The reaction SnH4(g) → SnH3* + H* (dissociative adsorption) at two neighbouring atoms of a step's edge (bare Si and bare Si) on otherwise H-terminated Si(001)-(2×1) with nonrebonded SB steps (4.73 nm² supercell) was studied in r²SCAN+rVV10 (remark: not checked against measurements), where its precursor-state adsorption energy before reaction (negative = bound) equals -0.25 eV and its reaction energy ΔE, separated reactants → product equals -2.61 eV.
The reaction O-AlMe(OiPr)* + NH3 → O-Al(NH2)(OiPr)* + CH4 (co-reactant's ligand exchange; following O-H* + AlMe2(OiPr) → O-AlMe(OiPr)* + CH4; the grafted Al is bonded to one O and one OH of the surface) on α-cristobalite SiO2(101) surface with a single-silanol density of 4.9 nm⁻² (1.63 nm² supercell) was studied in HSE06-D3(BJ)//r²SCAN+rVV10 (remark: not checked against measurements), where its precursor-state adsorption energy before reaction (negative = bound) equals -0.89 eV, its reaction energy with both reactants and products at infinite separation equals -0.67 eV, its reaction energy from separated reactants to separated products, best site found equals -0.86 eV, its ΔE_rxn from the separated reactants to the adsorbed products, prior to desorption equals -0.84 eV and its energy required to desorb the gaseous product equals 0.17 eV.